DFT results

[an optimally tuned hybrid (PBE-based)] Ba2BiInTe5 [Cmc21]: optimally tuned αSR = 28.1 %, ⟨r²⟩ − ⟨r⟩² of the Wannier function used for tuning = 3.45 Å²
[an optimally tuned hybrid (PBE-based)] Cs2ThCl6 [Fm-3m]: optimally tuned αSR = 46.4 %, ⟨r²⟩ − ⟨r⟩² of the Wannier function used for tuning = 1.70 Å²
[an optimally tuned hybrid (PBE-based)] YAlTeO₆ [#149]: optimally tuned αSR = 29.1 %, ⟨r²⟩ − ⟨r⟩² of the Wannier function used for tuning = 0.88 Å²
[an optimally tuned hybrid (PBE-based)] K2AgAsSe4 [I-42m]: optimally tuned αSR = 33.2 %, ⟨r²⟩ − ⟨r⟩² of the Wannier function used for tuning = 2.24 Å²